Calculated properties

Bi2 Pd2 Sr1 (P4/nmm), r2SCAN-optimized geometry by HSE06 + Boltzmann transport with a constant mean free path (remark: not checked against measurements; without dispersion, so weakly bound layers or chains may lie too far apart) -> Δρ_⊥/ρ_0 (orbital, averaged over three axes, Bλ = 100 T·nm) 3.4 %, Δρ_⊥/ρ_0 (orbital, averaged over three axes, Bλ = 1000 T·nm) 79 %, orbital magnetoresistance with field parallel to current (average of three axes, B times mean free path = 100 T nm) 1.3 %, orbital magnetoresistance with field parallel to current (average of three axes, B times mean free path = 1000 T nm) 17 %
Nb2AlC MAX phase (P63/mmc), r2SCAN structure by HSE06 + Boltzmann transport with a constant mean free path (remark: not checked against measurements) -> Δρ_⊥/ρ_0 (orbital, averaged over three axes, Bλ = 100 T·nm) 0.68 %, Δρ_⊥/ρ_0 (orbital, averaged over three axes, Bλ = 1000 T·nm) 27 %, orbital magnetoresistance with field parallel to current (average of three axes, B times mean free path = 100 T nm) 0.38 %, orbital magnetoresistance with field parallel to current (average of three axes, B times mean free path = 1000 T nm) 11 %
Ag1 Bi1 Ca1 (P6_3/mmc), r2SCAN-optimized geometry by r2SCAN + Boltzmann transport with a constant mean free path (remark: not checked against measurements; without dispersion, so weakly bound layers or chains may lie too far apart; its Fermi surface is small, so slight doping could change this greatly) -> Δρ_⊥/ρ_0 (orbital, averaged over three axes, Bλ = 100 T·nm) 7.3 %, Δρ_⊥/ρ_0 (orbital, averaged over three axes, Bλ = 1000 T·nm) 280 %, orbital magnetoresistance with field parallel to current (average of three axes, B times mean free path = 100 T nm) 1.3 %, orbital magnetoresistance with field parallel to current (average of three axes, B times mean free path = 1000 T nm) 13 %
As1 Cu1 Pt1 S2 (Cmc2_1), r²SCAN geometry, a < c < b setting by r2SCAN + Boltzmann transport with a constant mean free path (remark: not checked against measurements; its Fermi surface is small, so slight doping could change this greatly; it has a gap, or nearly one, in some functional, so may be no metal) -> Δρ_⊥/ρ_0 (orbital, averaged over three axes, Bλ = 100 T·nm) 3.1 %, Δρ_⊥/ρ_0 (orbital, averaged over three axes, Bλ = 1000 T·nm) 220 %, orbital magnetoresistance with field parallel to current (average of three axes, B times mean free path = 100 T nm) 0.053 %, orbital magnetoresistance with field parallel to current (average of three axes, B times mean free path = 1000 T nm) 0.62 %
As1 Pd2 (Cmc2_1), r²SCAN geometry, a < c < b setting by HSE06 + Boltzmann transport with a constant mean free path (remark: not checked against measurements) -> Δρ_⊥/ρ_0 (orbital, averaged over three axes, Bλ = 100 T·nm) 2.3 %, Δρ_⊥/ρ_0 (orbital, averaged over three axes, Bλ = 1000 T·nm) 83 %, orbital magnetoresistance with field parallel to current (average of three axes, B times mean free path = 100 T nm) 0.99 %, orbital magnetoresistance with field parallel to current (average of three axes, B times mean free path = 1000 T nm) 20 %
CrB-type HfPt, r²SCAN geometry, a < c < b setting by r2SCAN + spin-orbit coupling + Boltzmann transport with a constant mean free path (remark: not checked against measurements; the lattice has imaginary phonons at 295 K in one or more functionals) -> Δρ_⊥/ρ_0 (orbital, averaged over three axes, Bλ = 100 T·nm) 1.2 %, Δρ_⊥/ρ_0 (orbital, averaged over three axes, Bλ = 1000 T·nm) 38 %, orbital magnetoresistance with field parallel to current (average of three axes, B times mean free path = 100 T nm) 0.50 %, orbital magnetoresistance with field parallel to current (average of three axes, B times mean free path = 1000 T nm) 14 %
Al1 Lu2 Ni2 (Immm), r²SCAN geometry, a < b < c setting by r2SCAN + Boltzmann transport with a constant mean free path (remark: not checked against measurements) -> Δρ_⊥/ρ_0 (orbital, averaged over three axes, Bλ = 100 T·nm) 1.8 %, Δρ_⊥/ρ_0 (orbital, averaged over three axes, Bλ = 1000 T·nm) 43 %, orbital magnetoresistance with field parallel to current (average of three axes, B times mean free path = 100 T nm) 0.94 %, orbital magnetoresistance with field parallel to current (average of three axes, B times mean free path = 1000 T nm) 20 %
Rh1 Ta1 Te4 (Pmn2_1), r²SCAN geometry, a < b < c setting by LAK + Boltzmann transport with a constant mean free path (remark: not checked against measurements; without dispersion, so weakly bound layers or chains may lie too far apart; its Fermi surface is small, so slight doping could change this greatly) -> Δρ_⊥/ρ_0 (orbital, averaged over three axes, Bλ = 100 T·nm) 5.0 %, Δρ_⊥/ρ_0 (orbital, averaged over three axes, Bλ = 1000 T·nm) 190 %, orbital magnetoresistance with field parallel to current (average of three axes, B times mean free path = 100 T nm) 1.2 %, orbital magnetoresistance with field parallel to current (average of three axes, B times mean free path = 1000 T nm) 7.3 %
Te1 Zr3 (I-4), r2SCAN-optimized geometry by PBEsol + Boltzmann transport with a constant mean free path (remark: not checked against measurements) -> Δρ_⊥/ρ_0 (orbital, averaged over three axes, Bλ = 100 T·nm) 4.0 %, Δρ_⊥/ρ_0 (orbital, averaged over three axes, Bλ = 1000 T·nm) 99 %, orbital magnetoresistance with field parallel to current (average of three axes, B times mean free path = 100 T nm) 1.6 %, orbital magnetoresistance with field parallel to current (average of three axes, B times mean free path = 1000 T nm) 26 %
Os2Al3 (I4/mmm), r2SCAN structure by r2SCAN + spin-orbit coupling + Boltzmann transport with a constant mean free path (remark: not checked against measurements) -> Δρ_⊥/ρ_0 (orbital, averaged over three axes, Bλ = 100 T·nm) 0.35 %, Δρ_⊥/ρ_0 (orbital, averaged over three axes, Bλ = 1000 T·nm) 22 %, orbital magnetoresistance with field parallel to current (average of three axes, B times mean free path = 100 T nm) 0.11 %, orbital magnetoresistance with field parallel to current (average of three axes, B times mean free path = 1000 T nm) 6.3 %
B2 LuHg, r2SCAN-optimized geometry by r2SCAN + spin-orbit coupling + Boltzmann transport with a constant mean free path (remark: not checked against measurements) -> Δρ_⊥/ρ_0 (orbital, averaged over three axes, Bλ = 100 T·nm) 0.65 %, Δρ_⊥/ρ_0 (orbital, averaged over three axes, Bλ = 1000 T·nm) 22 %, orbital magnetoresistance with field parallel to current (average of three axes, B times mean free path = 100 T nm) 0.15 %, orbital magnetoresistance with field parallel to current (average of three axes, B times mean free path = 1000 T nm) 3.7 %
Au2Be (I4/mmm), r2SCAN structure by r2SCAN + Boltzmann transport with a constant mean free path (remark: not checked against measurements) -> Δρ_⊥/ρ_0 (orbital, averaged over three axes, Bλ = 100 T·nm) 1.3 %, Δρ_⊥/ρ_0 (orbital, averaged over three axes, Bλ = 1000 T·nm) 29 %, orbital magnetoresistance with field parallel to current (average of three axes, B times mean free path = 100 T nm) 0.50 %, orbital magnetoresistance with field parallel to current (average of three axes, B times mean free path = 1000 T nm) 8.4 %
Bi2 Ni1 (C2/m), r2SCAN-relaxed structure, b < c < a by r2SCAN + Boltzmann transport with a constant mean free path (remark: not checked against measurements) -> Δρ_⊥/ρ_0 (orbital, averaged over three axes, Bλ = 100 T·nm) 2.1 %, Δρ_⊥/ρ_0 (orbital, averaged over three axes, Bλ = 1000 T·nm) 59 %, orbital magnetoresistance with field parallel to current (average of three axes, B times mean free path = 100 T nm) 1.1 %, orbital magnetoresistance with field parallel to current (average of three axes, B times mean free path = 1000 T nm) 26 %
ScPd2Ga (Fm-3m), r2SCAN structure by r2SCAN + spin-orbit coupling + Boltzmann transport with a constant mean free path (remark: not checked against measurements; the lattice has imaginary phonons at 295 K in one or more functionals) -> Δρ_⊥/ρ_0 (orbital, averaged over three axes, Bλ = 100 T·nm) 0.81 %, Δρ_⊥/ρ_0 (orbital, averaged over three axes, Bλ = 1000 T·nm) 27 %, orbital magnetoresistance with field parallel to current (average of three axes, B times mean free path = 100 T nm) 0.29 %, orbital magnetoresistance with field parallel to current (average of three axes, B times mean free path = 1000 T nm) 8.3 %
Ge1 Li1 (I4_1/amd), r2SCAN-optimized geometry by r2SCAN + Boltzmann transport with a constant mean free path (remark: not checked against measurements) -> Δρ_⊥/ρ_0 (orbital, averaged over three axes, Bλ = 100 T·nm) 3.4 %, Δρ_⊥/ρ_0 (orbital, averaged over three axes, Bλ = 1000 T·nm) 79 %, orbital magnetoresistance with field parallel to current (average of three axes, B times mean free path = 100 T nm) 1.8 %, orbital magnetoresistance with field parallel to current (average of three axes, B times mean free path = 1000 T nm) 30 %
Al8Mo3 (C2/m), r2SCAN structure, axes b < a < c by LAK + Boltzmann transport with a constant mean free path (remark: not checked against measurements; its Fermi surface is small, so slight doping could change this greatly; it has a gap, or nearly one, in some functional, so may be no metal) -> Δρ_⊥/ρ_0 (orbital, averaged over three axes, Bλ = 100 T·nm) 3.6 %, Δρ_⊥/ρ_0 (orbital, averaged over three axes, Bλ = 1000 T·nm) 200 %, orbital magnetoresistance with field parallel to current (average of three axes, B times mean free path = 100 T nm) 0.57 %, orbital magnetoresistance with field parallel to current (average of three axes, B times mean free path = 1000 T nm) 4.4 %
Y3Cu4Ge4 (Immm), r2SCAN structure, axes a < b < c by LAK + Boltzmann transport with a constant mean free path (remark: not checked against measurements) -> Δρ_⊥/ρ_0 (orbital, averaged over three axes, Bλ = 100 T·nm) 1.5 %, Δρ_⊥/ρ_0 (orbital, averaged over three axes, Bλ = 1000 T·nm) 37 %, orbital magnetoresistance with field parallel to current (average of three axes, B times mean free path = 100 T nm) 0.49 %, orbital magnetoresistance with field parallel to current (average of three axes, B times mean free path = 1000 T nm) 9.6 %
lanthanum hexaboride (Pm-3m), r2SCAN-optimized geometry by r2SCAN + spin-orbit coupling + Boltzmann transport with a constant mean free path (remark: not checked against measurements) -> Δρ_⊥/ρ_0 (orbital, averaged over three axes, Bλ = 100 T·nm) 1.1 %, Δρ_⊥/ρ_0 (orbital, averaged over three axes, Bλ = 1000 T·nm) 17 %, orbital magnetoresistance with field parallel to current (average of three axes, B times mean free path = 100 T nm) 1.2 %, orbital magnetoresistance with field parallel to current (average of three axes, B times mean free path = 1000 T nm) 16 %
rocksalt yttrium bismuthide, r2SCAN-optimized geometry by r2SCAN + spin-orbit coupling + Boltzmann transport with a constant mean free path (remark: not checked against measurements; without dispersion, so weakly bound layers or chains may lie too far apart) -> Δρ_⊥/ρ_0 (orbital, averaged over three axes, Bλ = 100 T·nm) 1.2 %, Δρ_⊥/ρ_0 (orbital, averaged over three axes, Bλ = 1000 T·nm) 72 %, orbital magnetoresistance with field parallel to current (average of three axes, B times mean free path = 100 T nm) 0.070 %, orbital magnetoresistance with field parallel to current (average of three axes, B times mean free path = 1000 T nm) 1.8 %
Al1 Lu1 Pd1 (P-62m), r2SCAN-optimized geometry by r2SCAN + spin-orbit coupling + Boltzmann transport with a constant mean free path (remark: not checked against measurements) -> Δρ_⊥/ρ_0 (orbital, averaged over three axes, Bλ = 100 T·nm) 2.4 %, Δρ_⊥/ρ_0 (orbital, averaged over three axes, Bλ = 1000 T·nm) 57 %, orbital magnetoresistance with field parallel to current (average of three axes, B times mean free path = 100 T nm) 1.3 %, orbital magnetoresistance with field parallel to current (average of three axes, B times mean free path = 1000 T nm) 25 %
CrB-type YGe (Cmcm), at the r2SCAN equilibrium geometry, lattice constants ordered c < a < b by LAK + Boltzmann transport with a constant mean free path (remark: not checked against measurements) -> Δρ_⊥/ρ_0 (orbital, averaged over three axes, Bλ = 100 T·nm) 0.64 %, Δρ_⊥/ρ_0 (orbital, averaged over three axes, Bλ = 1000 T·nm) 29 %, orbital magnetoresistance with field parallel to current (average of three axes, B times mean free path = 100 T nm) 0.40 %, orbital magnetoresistance with field parallel to current (average of three axes, B times mean free path = 1000 T nm) 18 %
Ni2 P1 Sn1 (Pnma), r2SCAN-relaxed structure, b < c < a by r2SCAN + spin-orbit coupling + Boltzmann transport with a constant mean free path (remark: not checked against measurements) -> Δρ_⊥/ρ_0 (orbital, averaged over three axes, Bλ = 100 T·nm) 3.1 %, Δρ_⊥/ρ_0 (orbital, averaged over three axes, Bλ = 1000 T·nm) 54 %, orbital magnetoresistance with field parallel to current (average of three axes, B times mean free path = 100 T nm) 1.2 %, orbital magnetoresistance with field parallel to current (average of three axes, B times mean free path = 1000 T nm) 13 %
Sr1 Zn5 (P6/mmm), r2SCAN-optimized geometry by r2SCAN + spin-orbit coupling + Boltzmann transport with a constant mean free path (remark: not checked against measurements) -> Δρ_⊥/ρ_0 (orbital, averaged over three axes, Bλ = 100 T·nm) 2.6 %, Δρ_⊥/ρ_0 (orbital, averaged over three axes, Bλ = 1000 T·nm) 59 %, orbital magnetoresistance with field parallel to current (average of three axes, B times mean free path = 100 T nm) 0.99 %, orbital magnetoresistance with field parallel to current (average of three axes, B times mean free path = 1000 T nm) 17 %
Y2Cu2In (P4/mbm), r2SCAN structure by r2SCAN + spin-orbit coupling + Boltzmann transport with a constant mean free path (remark: not checked against measurements) -> Δρ_⊥/ρ_0 (orbital, averaged over three axes, Bλ = 100 T·nm) 3.5 %, Δρ_⊥/ρ_0 (orbital, averaged over three axes, Bλ = 1000 T·nm) 54 %, orbital magnetoresistance with field parallel to current (average of three axes, B times mean free path = 100 T nm) 1.1 %, orbital magnetoresistance with field parallel to current (average of three axes, B times mean free path = 1000 T nm) 15 %
Ni11 Zr9 (I4/m), r2SCAN-optimized geometry by r2SCAN + Boltzmann transport with a constant mean free path (remark: not checked against measurements) -> Δρ_⊥/ρ_0 (orbital, averaged over three axes, Bλ = 100 T·nm) 4.8 %, Δρ_⊥/ρ_0 (orbital, averaged over three axes, Bλ = 1000 T·nm) 120 %, orbital magnetoresistance with field parallel to current (average of three axes, B times mean free path = 100 T nm) 2.5 %, orbital magnetoresistance with field parallel to current (average of three axes, B times mean free path = 1000 T nm) 34 %
B1 Hf1 Rh3 (Pm-3m), r2SCAN-optimized geometry by PBEsol + Boltzmann transport with a constant mean free path (remark: not checked against measurements; its Fermi surface is small, so slight doping could change this greatly; it has a gap, or nearly one, in some functional, so may be no metal) -> Δρ_⊥/ρ_0 (orbital, averaged over three axes, Bλ = 100 T·nm) 3.6 %, Δρ_⊥/ρ_0 (orbital, averaged over three axes, Bλ = 1000 T·nm) 240 %, orbital magnetoresistance with field parallel to current (average of three axes, B times mean free path = 100 T nm) 0.14 %, orbital magnetoresistance with field parallel to current (average of three axes, B times mean free path = 1000 T nm) 1.7 %
Pd2 Si2 Sr1 (I4/mmm), r2SCAN-optimized geometry by HSE06 + Boltzmann transport with a constant mean free path (remark: not checked against measurements) -> Δρ_⊥/ρ_0 (orbital, averaged over three axes, Bλ = 100 T·nm) 1.3 %, Δρ_⊥/ρ_0 (orbital, averaged over three axes, Bλ = 1000 T·nm) 34 %, orbital magnetoresistance with field parallel to current (average of three axes, B times mean free path = 100 T nm) 0.72 %, orbital magnetoresistance with field parallel to current (average of three axes, B times mean free path = 1000 T nm) 17 %
Ga1 Pt1 Zr1 (P-62c), r2SCAN-optimized geometry by PBEsol + Boltzmann transport with a constant mean free path (remark: not checked against measurements) -> Δρ_⊥/ρ_0 (orbital, averaged over three axes, Bλ = 100 T·nm) 1.8 %, Δρ_⊥/ρ_0 (orbital, averaged over three axes, Bλ = 1000 T·nm) 61 %, orbital magnetoresistance with field parallel to current (average of three axes, B times mean free path = 100 T nm) 0.86 %, orbital magnetoresistance with field parallel to current (average of three axes, B times mean free path = 1000 T nm) 25 %
Pt2ZrIn (Fm-3m), r2SCAN structure by PBEsol + Boltzmann transport with a constant mean free path (remark: not checked against measurements; the lattice has imaginary phonons at 295 K in one or more functionals) -> Δρ_⊥/ρ_0 (orbital, averaged over three axes, Bλ = 100 T·nm) 1.5 %, Δρ_⊥/ρ_0 (orbital, averaged over three axes, Bλ = 1000 T·nm) 47 %, orbital magnetoresistance with field parallel to current (average of three axes, B times mean free path = 100 T nm) 0.97 %, orbital magnetoresistance with field parallel to current (average of three axes, B times mean free path = 1000 T nm) 19 %
Ni1 P3 Si2 (Imm2), r²SCAN geometry, a < c < b setting by HSE06 + Boltzmann transport with a constant mean free path (remark: not checked against measurements) -> Δρ_⊥/ρ_0 (orbital, averaged over three axes, Bλ = 100 T·nm) 1.4 %, Δρ_⊥/ρ_0 (orbital, averaged over three axes, Bλ = 1000 T·nm) 50 %, orbital magnetoresistance with field parallel to current (average of three axes, B times mean free path = 100 T nm) 0.52 %, orbital magnetoresistance with field parallel to current (average of three axes, B times mean free path = 1000 T nm) 20 %
Ir2 Y5 (C2/c), r2SCAN-relaxed structure, b < c < a by HSE06 + Boltzmann transport with a constant mean free path (remark: not checked against measurements) -> Δρ_⊥/ρ_0 (orbital, averaged over three axes, Bλ = 100 T·nm) 4.5 %, Δρ_⊥/ρ_0 (orbital, averaged over three axes, Bλ = 1000 T·nm) 98 %, orbital magnetoresistance with field parallel to current (average of three axes, B times mean free path = 100 T nm) 2.2 %, orbital magnetoresistance with field parallel to current (average of three axes, B times mean free path = 1000 T nm) 35 %
B1 Co1 W1 (Pnma), r2SCAN-relaxed structure, b < a < c by LAK + Boltzmann transport with a constant mean free path (remark: not checked against measurements) -> Δρ_⊥/ρ_0 (orbital, averaged over three axes, Bλ = 100 T·nm) 1.8 %, Δρ_⊥/ρ_0 (orbital, averaged over three axes, Bλ = 1000 T·nm) 50 %, orbital magnetoresistance with field parallel to current (average of three axes, B times mean free path = 100 T nm) 0.50 %, orbital magnetoresistance with field parallel to current (average of three axes, B times mean free path = 1000 T nm) 10 %